{"compound": "YbAlSi", "space_group": "P-6m2", "method": "DFT-r2SCAN", "modulus of rigidity (G) [GPa]": 51.9, "Young modulus [GPa]": 124}
{"compound": "hexagonal LaAuSn", "space_group": "No. 186", "method": "r2SCAN+rVV10", "modulus of rigidity (G) [GPa]": 39, "Young modulus [GPa]": 101}
{"compound": "monoclinic GdWB3", "space_group": "No. 11", "method": "DFT-PBE", "modulus of rigidity (G) [GPa]": 154.1, "Young modulus [GPa]": 370}
{"compound": "monoclinic CaTiN2", "space_group": "No. 13", "method": "DFT-r2SCAN", "modulus of rigidity (G) [GPa]": 116, "Young modulus [GPa]": 275}
{"compound": "tetragonal AgAuIn6Bi2", "space_group": "No. 99", "method": "DFT-r2SCAN", "modulus of rigidity (G) [GPa]": 14, "Young modulus [GPa]": 38}
{"compound": "cubic Heusler LuPt2In", "method": "DFT-r2SCAN", "modulus of rigidity (G) [GPa]": 30, "Young modulus [GPa]": 85}
{"compound": "orthorhombic LiEuAs", "space_group": "No. 62", "method": "r2SCAN+rVV10", "modulus of rigidity (G) [GPa]": 35.1, "Young modulus [GPa]": 84}
{"compound": "hexagonal ScCuGe", "space_group": "No. 186", "method": "DFT-r2SCAN", "modulus of rigidity (G) [GPa]": 76, "Young modulus [GPa]": 186}
{"compound": "orthorhombic LaAg2", "space_group": "No. 74", "method": "DFT-PBE", "modulus of rigidity (G) [GPa]": 15.1, "Young modulus [GPa]": 42}
{"compound": "MnSb2O6", "space_group": "P-31m", "method": "DFT-r2SCAN", "modulus of rigidity (G) [GPa]": 59, "Young modulus [GPa]": 155}
{"compound": "hexagonal YNi3Cu2", "space_group": "No. 191", "method": "DFT-r2SCAN", "modulus of rigidity (G) [GPa]": 67.5, "Young modulus [GPa]": 176}
{"compound": "cubic Li2EuSn", "space_group": "No. 225", "method": "r2SCAN+rVV10", "modulus of rigidity (G) [GPa]": 30.5, "Young modulus [GPa]": 71.7}
{"compound": "BeAl2C2", "space_group": "Pnma", "method": "DFT-r2SCAN", "modulus of rigidity (G) [GPa]": 143, "Young modulus [GPa]": 337}
{"compound": "rhombohedral LiCr(CO3)2", "space_group": "No. 148", "method": "DFT-r2SCAN", "modulus of rigidity (G) [GPa]": 55, "Young modulus [GPa]": 135}
{"compound": "cubic ZrCu4Al", "space_group": "No. 216", "method": "DFT-r2SCAN", "modulus of rigidity (G) [GPa]": 47, "Young modulus [GPa]": 128}
{"compound": "cubic Li3PS4", "space_group": "No. 215", "method": "DFT-r2SCAN", "modulus of rigidity (G) [GPa]": 6, "Young modulus [GPa]": 16, "observed": "Li3PS4 (amorphous): Young's modulus = 23 GPa (75Li2S-25P2S5 glass, approximate, ultrasonic velocities)"}
{"compound": "ScPt4Al", "space_group": "P4/mmm", "method": "DFT-r2SCAN", "modulus of rigidity (G) [GPa]": 93, "Young modulus [GPa]": 243}
{"compound": "cubic TaRu3C", "space_group": "No. 221", "method": "DFT-r2SCAN", "modulus of rigidity (G) [GPa]": 157.9, "Young modulus [GPa]": 405}
{"compound": "orthorhombic BeB2C2", "space_group": "No. 62", "method": "DFT-r2SCAN", "modulus of rigidity (G) [GPa]": 150, "Young modulus [GPa]": 357}
{"compound": "rhombohedral MnTaO3F3", "space_group": "No. 146", "method": "r2SCAN+U", "modulus of rigidity (G) [GPa]": 63, "Young modulus [GPa]": 128}
{"compound": "rhombohedral Hf3Os5Ga2", "space_group": "No. 166", "method": "DFT-r2SCAN", "modulus of rigidity (G) [GPa]": 99, "Young modulus [GPa]": 260}
{"compound": "orthorhombic MnNiGe", "method": "DFT-r2SCAN", "modulus of rigidity (G) [GPa]": 53, "Young modulus [GPa]": 138}
{"compound": "VReO6", "space_group": "P1", "method": "r2SCAN+rVV10", "modulus of rigidity (G) [GPa]": 48}
{"compound": "orthorhombic ReMn2B6", "space_group": "No. 63", "method": "DFT-PBE", "modulus of rigidity (G) [GPa]": 240, "Young modulus [GPa]": 568}
{"compound": "CsBeVO4", "space_group": "F-43m", "method": "r2SCAN+rVV10", "modulus of rigidity (G) [GPa]": 48, "Young modulus [GPa]": 123}
{"compound": "C14 HfOs2", "method": "DFT-r2SCAN", "modulus of rigidity (G) [GPa]": 98, "Young modulus [GPa]": 263}
{"compound": "GaAlO3", "space_group": "R-3", "method": "DFT-r2SCAN", "modulus of rigidity (G) [GPa]": 127.1, "Young modulus [GPa]": 325}
{"compound": "DyAu2Ga", "space_group": "P21/c", "method": "DFT-PBE", "modulus of rigidity (G) [GPa]": 32, "Young modulus [GPa]": 88}
{"compound": "GdScS3", "space_group": "Pnma", "method": "r2SCAN+rVV10", "modulus of rigidity (G) [GPa]": 40, "Young modulus [GPa]": 104}
{"compound": "orthorhombic ZrTa2CoB6", "space_group": "No. 38", "method": "DFT-r2SCAN", "modulus of rigidity (G) [GPa]": 190, "Young modulus [GPa]": 462}
{"compound": "HgIBr", "space_group": "Pna21", "method": "r2SCAN+rVV10", "modulus of rigidity (G) [GPa]": 4, "Young modulus [GPa]": 12}
{"compound": "monoclinic HfIr2B2", "space_group": "No. 9", "method": "DFT-r2SCAN", "modulus of rigidity (G) [GPa]": 136.6, "Young modulus [GPa]": 352}